## amorphous HfO2 surface bearing 6.7 OH groups per nm², reaction O-H* + CoCp(CO)2 → O-Co(CO)2* + CpH (CoCp(CO)2 = dicarbonyl(cyclopentadienyl)cobalt), at a gas pressure of 10 Pa, in a 1.19 nm² simulation cell
transition-state theory on HSE06-D3(BJ)//r2SCAN+rVV10 results
remark: r2SCAN+rVV10 missed its lab check on sticking probabilities; one patch of a glass that a learned potential made; other bonds change too; the saddle may be that of another motion; with estimated vibrations
log10(k/s⁻¹) from the adsorbed state at 250 °C: -6.9

## bare Ru(0001), reaction RuO4 → RuO4* (between the inhibitors) at a full inhibitor layer of 1-octanethiol (bound by OctSH → C8H17S* + ½ H2; 5.7 per nm²), 1.57 nm² cell, gas at 10 Pa
transition-state theory on optB88-vdW//r2SCAN+rVV10 results
remark: not checked against measurements; from a constrained structure, not a true saddle; the adsorbed precursor is ionized, so this holds only at about one per cell; the inhibitors move aside, over an unknown barrier; the top may be a constrained point on the way into the layer; with estimated vibrations
log10(k/s⁻¹) from the adsorbed state at 250 °C: 2.9

## clean W(110) surface, reaction Hf(NMe2)4 → Hf(NMe2)3* + NMe2* (Hf(NMe2)4 = tetrakis(dimethylamido)hafnium) at a full inhibitor layer of aniline (bound by aniline → C6H6N* + ½ H2; 2.7 per nm²), less one molecule per cell,, at a gas pressure of 10 Pa, in a 1.48 nm² simulation cell
transition-state theory on optB88-vdW//r2SCAN+rVV10 results
remark: not checked against measurements; from a constrained structure, not a true saddle; with estimated vibrations
log10(k/s⁻¹) from the adsorbed state at 250 °C: -5.7

## clean Cu(111) surface, reaction [C4H9S]* + TiBr4 → Br* + [C4H9S]TiBr3 at a full inhibitor layer of butanethiol (bound by BuSH → C4H9S* + ½ H2; 6.1 per nm²), at a gas pressure of 10 Pa, in a 1.48 nm² simulation cell
transition-state theory on optB88-vdW//r2SCAN+rVV10 results
remark: not checked against measurements; an inhibitor lifts off the surface, over an unknown barrier; from a constrained structure, not a true saddle; includes a rearrangement of the surface; the top may be a constrained point on the way into the layer; with estimated vibrations
log10(k/s⁻¹) from the adsorbed state at 400 °C: -11.1